Calculated properties

## a-InGaZnO4 (low density, 5.24 g/cc), In atom (bonded to 5 O; 3.85 Å from the defect) at an O vacancy holding one H (charge +1; as H on metal; the missing O was bonded to 2 Ga and 1 Zn; nearest metals Ga at 1.8 Å, Ga at 2.1 Å, Zn at 2.7 Å, In at 3.6 Å and In at 3.9 Å)
r2SCAN results
remark: not checked against measurements; a learned potential made the glass; without the cell's charged background, about 0.2 eV higher per unit of positive charge; with the core hole its sign may differ
initial-state contribution to the In 1s binding energy shift from the average over In atoms in the defect-free film: 0.23 eV
initial-state In 1s core-level binding energy shift relative to the same atom in the defect-free structure: 0.34 eV